## a-AlF3, reaction Al(Me2amd)2* + F* + H(Me2amd)(g) → Al(Me2amd)3* + HF(g) (Me2amd = N,N'-dimethylacetamidinate) at a top Al atom (originally bonded to 5 F), 1.39 nm^2 surface supercell
r2SCAN+rVV10 results
remark: not checked against measurements; a state may be metastable; one site of one small amorphous model
reaction energy of the ligand's uptake: 1.50 eV